Calculated properties

CHGNet 0.3.0 (machine-learned potential) gives A15 Ta₃Sn (biaxially strained by -1% in the (110) plane) an energy relative to the unstrained cell of 1.766 meV/atom and a mean in-plane stress, positive in tension of -1.580 GPa. SevenNet-l3i5 (machine-learned potential) predicts that GdCuO₂ (P6₃/mmc) has a formation energy of -2.34 eV/atom. r2SCAN meta-GGA predicts that ordered PbSn₂Cd₀.₅Hg₀.₅Te₄ (Fmmm) has a volume of 31.9 Å³/atom. rMS-RPBEl predicts that Hf₃Co₈Cu (R3m) has a net magnetic moment of 0.68 μB/atom. HSE06 hybrid DFT predicts that InAl4BAs6 (Cm) (on the lattice of InAl4BP6) has an onset of strong absorption (10 per μm) of 3.508 eV, a reflectance at 589 nm of 26.91 %, a refractive index at 589 nm of 3.155, an extinction coefficient at 589 nm of 0.044, a refractive index at 193 nm of 2.187 and an extinction coefficient at 193 nm of 3.264. HSE06 hybrid DFT predicts that GeO₂ (germanium(IV) oxide) (C2/m) has a mean distance from the Ge site to its 4 nearest neighbours of 1.734 Å. HSE06 hybrid DFT predicts that Lu₂TaN₃O (Immm) has a formation energy of -1.71 eV/atom. DFT-LDA gives ordered Ba₀.₂₅Ca₀.₇₅O (Pm3̄m) a calculated band gap of 2.12 eV. DFT-LDA gives Pt₂NiZn (Pmmm) (FM ordering) a density of states within about 0.4 eV of the Fermi level of 1.109 states/eV per atom, a spin polarisation near the Fermi level of -38.75 % and a largest spin moment on one atom of 0.619 μB. HSE06+D3(BJ) gives HfZr3S3Se5 (Cm) (at 8 GPa) a calculated band gap of 0.37 eV. DFT-LDA gives ordered Ga₀.₆₂₅Al₀.₃₇₅Se₀.₈₇₅S₀.₁₂₅ (P3m1) (at p = 1 GPa) a mean electron effective mass of 0.20 m_e. MACE-MPA-0 (machine-learned potential) predicts that BaScAl2O6 (R-3) (remark: without LO-TO splitting) has a highest zone-center phonon frequency of 523 cm-1.